Computed values

Hg3 Mg4 Se3 Te4 in #160 by PBEsol → E_form -0.64 eV per atom
N6 Si1 W5 in #156 by HSE06 → E_form -0.14 eV per atom
Ca1 Sn1 Zn1 in #194 by PBEsol → E_form -0.52 eV per atom
S1 Se1 W1 in #156, ordered, space group P3m1, 20% unlike pairs by GAM (remark: doubtful: it includes the strain energy of another functional's geometry) → E_form -0.23 eV per atom
Co2 Lu1 Ni1 in #123 by PET-OMat-S (machine-learned potential) → E_form -0.10 eV per atom
Se6 Te2 Ti3 Zr1 in #156 by r²SCAN+rVV10 → E_form -1.25 eV per atom
Al2 Co1 Ir2 Mn1 Zr2 in #115 by PBEsol (remark: doubtful) → E_form -0.67 eV per atom
Co1 Mn1 Sn1 Ti1 in #216 by LDA → E_form -0.32 eV per atom